Relaxed structures from a DFT study of a free-standing 2 nm diameter [111] nanowire of IrAl (Pm-3m); 122 atoms per repeat

They can include metastable forms, forms that only their symmetry keeps from distorting, and reference structures, such as a clean host or a free molecule. Many lattices were held, and may come from another functional.

A wire (61 Al and 61 Ir atoms), relaxed in PBEsol:
122
Lattice="5.1857 0 0 0 30.6 0 0 -15.3 26.5004" pbc="T F F"
Al 0.9 5.263 4.69
Al 2.593 7.65 4.669
Al 4.286 10.037 4.69
Al 4.339 2.84 4.919
Ir 3.495 5.27 4.933
Ir 0 7.65 4.93
Ir 1.691 10.03 4.933
Al 0.847 12.46 4.919
Ir 1.728 2.912 5.043
Ir 3.458 12.388 5.043
Al 0.9 1.43 6.903
Al 4.346 6.442 6.927
Al 0.84 8.858 6.927
Al 4.286 13.87 6.903
Ir 3.495 1.637 7.031
Al 2.656 4.027 6.974
Ir 0.058 4.059 7.03
Ir 1.755 6.445 6.994
Ir 3.43 8.855 6.994
Ir 5.128 11.241 7.03
Al 2.53 11.273 6.974
Ir 1.691 13.663 7.031
Al 2.593 0.218 8.959
Al 4.346 2.778 9.043
Al 2.593 7.65 9.038
Al 0.84 12.523 9.043
Al 2.593 15.082 8.959
Ir 0 0.444 9.09
Ir 1.755 2.834 9.078
Al 0.896 5.228 9.055
Ir 3.488 5.244 9.083
Ir 0 7.65 9.074
Ir 1.698 10.056 9.083
Al 4.29 10.072 9.055
Ir 3.43 12.466 9.078
Ir 0 14.856 9.09
Al 4.286 -0.957 11.037
Al 0.9 16.257 11.037
Al 0.84 1.57 11.134
Al 2.593 4.002 11.144
Al 2.593 11.298 11.144
Al 4.346 13.73 11.134
Ir 1.691 -0.743 11.153
Ir 3.43 1.629 11.166
Ir 0 4.033 11.162
Ir 1.734 6.446 11.165
Al 4.327 6.438 11.15
Al 0.859 8.862 11.15
Ir 3.452 8.854 11.165
Ir 0 11.267 11.162
Ir 1.755 13.671 11.166
Ir 3.495 16.043 11.153
Al 0.847 -1.97 13.25
Ir 3.458 -1.827 13.25
Al 2.53 0.403 13.25
Ir 5.128 0.467 13.25
Ir 1.698 2.838 13.25
Al 4.29 2.805 13.25
Al 0.859 5.225 13.25
Ir 3.452 5.243 13.25
Ir 0 7.65 13.25
Al 2.593 7.65 13.25
Ir 1.734 10.057 13.25
Al 4.327 10.075 13.25
Al 0.896 12.495 13.25
Ir 3.488 12.462 13.25
Ir 0.058 14.833 13.25
Al 2.656 14.897 13.25
Ir 1.728 17.127 13.25
Al 4.339 17.27 13.25
Ir 1.691 -0.743 15.348
Ir 3.43 1.629 15.335
Ir 0 4.033 15.338
Ir 1.734 6.446 15.335
Ir 3.452 8.854 15.335
Ir 0 11.267 15.338
Ir 1.755 13.671 15.335
Ir 3.495 16.043 15.348
Al 0.84 1.57 15.366
Al 2.593 4.002 15.357
Al 4.327 6.438 15.35
Al 0.859 8.862 15.35
Al 2.593 11.298 15.357
Al 4.346 13.73 15.366
Al 4.286 -0.957 15.464
Al 0.9 16.257 15.464
Ir 0 0.444 17.41
Ir 1.755 2.834 17.422
Al 0.896 5.228 17.446
Ir 3.488 5.244 17.417
Ir 0 7.65 17.426
Ir 1.698 10.056 17.417
Al 4.29 10.072 17.446
Ir 3.43 12.466 17.422
Ir 0 14.856 17.41
Al 2.593 0.218 17.541
Al 4.346 2.778 17.458
Al 2.593 7.65 17.463
Al 0.84 12.522 17.458
Al 2.593 15.082 17.541
Ir 3.495 1.637 19.47
Al 2.656 4.027 19.526
Ir 0.058 4.059 19.471
Ir 1.755 6.445 19.507
Ir 3.43 8.855 19.507
Ir 5.128 11.241 19.471
Al 2.53 11.273 19.526
Ir 1.691 13.663 19.47
Al 0.9 1.43 19.597
Al 4.346 6.442 19.574
Al 0.84 8.858 19.574
Al 4.286 13.87 19.597
Ir 1.728 2.912 21.457
Ir 3.458 12.388 21.457
Al 4.339 2.84 21.581
Ir 3.495 5.27 21.567
Ir 0 7.65 21.571
Ir 1.691 10.03 21.567
Al 0.846 12.46 21.581
Al 0.9 5.263 21.81
Al 2.593 7.65 21.832
Al 4.286 10.037 21.81

A wire (61 Al and 61 Ir atoms), relaxed in r2SCAN:
122
Lattice="5.1857 0 0 0 30.6 0 0 -15.3 26.5004" pbc="T F F"
Al 0.904 5.26 4.701
Al 2.593 7.65 4.675
Al 4.282 10.04 4.701
Al 4.343 2.839 4.917
Ir 3.498 5.266 4.921
Ir 0 7.65 4.917
Ir 1.688 10.034 4.921
Al 0.842 12.461 4.917
Ir 1.725 2.9 5.022
Ir 3.461 12.4 5.022
Al 0.904 1.441 6.906
Al 4.344 6.443 6.915
Al 0.841 8.857 6.915
Al 4.282 13.859 6.906
Ir 3.498 1.628 7.021
Al 2.653 4.017 6.957
Ir 0.058 4.056 7.024
Ir 1.756 6.442 6.99
Ir 3.43 8.858 6.99
Ir 5.127 11.244 7.025
Al 2.533 11.283 6.957
Ir 1.688 13.672 7.021
Al 2.593 0.223 8.962
Al 4.344 2.767 9.037
Al 2.593 7.65 9.035
Al 0.841 12.533 9.037
Al 2.593 15.077 8.962
Ir 0 0.434 9.084
Ir 1.756 2.832 9.074
Al 0.894 5.226 9.052
Ir 3.487 5.24 9.076
Ir 0 7.65 9.068
Ir 1.699 10.06 9.076
Al 4.292 10.074 9.052
Ir 3.43 12.468 9.074
Ir 0 14.866 9.084
Al 4.282 -0.949 11.045
Al 0.904 16.249 11.045
Ir 1.688 -0.755 11.15
Al 0.841 1.56 11.128
Al 2.593 3.999 11.143
Al 4.326 6.435 11.146
Al 0.86 8.865 11.146
Al 2.593 11.301 11.143
Al 4.344 13.74 11.128
Ir 3.498 16.055 11.15
Ir 3.43 1.624 11.166
Ir 0 4.028 11.159
Ir 1.733 6.445 11.163
Ir 3.453 8.855 11.163
Ir 0 11.272 11.159
Ir 1.756 13.676 11.166
Al 0.843 -1.973 13.25
Ir 3.461 -1.851 13.25
Al 2.533 0.383 13.25
Ir 5.127 0.461 13.25
Ir 1.699 2.83 13.25
Al 4.292 2.802 13.25
Al 0.86 5.22 13.25
Ir 3.453 5.24 13.25
Ir 0 7.65 13.25
Al 2.593 7.65 13.25
Ir 1.733 10.06 13.25
Al 4.326 10.08 13.25
Al 0.894 12.498 13.25
Ir 3.487 12.47 13.25
Ir 0.059 14.839 13.25
Al 2.653 14.917 13.25
Ir 1.725 17.151 13.25
Al 4.343 17.273 13.25
Ir 3.43 1.624 15.334
Ir 0 4.028 15.342
Ir 1.733 6.445 15.337
Ir 3.453 8.855 15.337
Ir 0 11.272 15.341
Ir 1.756 13.676 15.334
Ir 1.688 -0.755 15.35
Al 0.841 1.56 15.372
Al 2.593 3.999 15.358
Al 4.326 6.435 15.355
Al 0.86 8.865 15.355
Al 2.593 11.301 15.358
Al 4.344 13.74 15.372
Ir 3.498 16.055 15.35
Al 4.282 -0.949 15.455
Al 0.904 16.249 15.455
Ir 0 0.434 17.417
Ir 1.756 2.832 17.427
Al 0.894 5.226 17.449
Ir 3.487 5.24 17.425
Ir 0 7.65 17.433
Ir 1.699 10.06 17.425
Al 4.292 10.074 17.449
Ir 3.43 12.468 17.427
Ir 0 14.866 17.417
Al 2.593 0.223 17.538
Al 4.344 2.767 17.463
Al 2.593 7.65 17.466
Al 0.841 12.533 17.463
Al 2.593 15.077 17.538
Ir 3.498 1.628 19.479
Al 2.653 4.017 19.543
Ir 0.059 4.056 19.476
Ir 1.756 6.442 19.511
Ir 3.43 8.858 19.511
Ir 5.127 11.244 19.476
Al 2.533 11.283 19.543
Ir 1.688 13.672 19.479
Al 0.904 1.441 19.595
Al 4.344 6.443 19.586
Al 0.841 8.857 19.586
Al 4.282 13.859 19.595
Ir 1.725 2.9 21.478
Ir 3.461 12.4 21.478
Al 4.343 2.839 21.584
Ir 3.498 5.266 21.58
Ir 0 7.65 21.583
Ir 1.688 10.034 21.58
Al 0.843 12.461 21.584
Al 0.904 5.26 21.8
Al 2.593 7.65 21.826
Al 4.282 10.04 21.8
